DFT results

| formula | case | theory | remark | anisotropic component (A∥ − A_iso)/2 of the ⁹¹Zr hyperfine tensor [MHz] |
|---|---|---|---|---|
| m-ZrO₂ | vanadium substituting for Zr, charge 0, spin 1/2, about C1 symmetry, nucleus: Zr with 7 O at 2.07 to 2.28 Å, 3.31 Å from the atom with the most spin | DD-PBE0 on HSE06 geometries | hardly checked against measurements for such a metal; the isotropic part lacks core polarization | -0.79 |